Simulation summary

Within HSE06 hybrid DFT, Co5NiB2 in C2 is found to have a density of states within about 0.4 eV of the Fermi level of 0.235 states/eV per atom, a spin polarisation near the Fermi level of -20.84 % and a largest spin moment on one atom of 2.036 μB.
Ir2UGe2 in I4/mmm, #139 was studied in DFT-LDA (remark: not the ground state), where its density of states within about 0.4 eV of the Fermi level equals 1.611 states/eV per atom, its spin polarisation near the Fermi level equals 63.97 % and its largest spin moment on one atom equals 1.880 μB.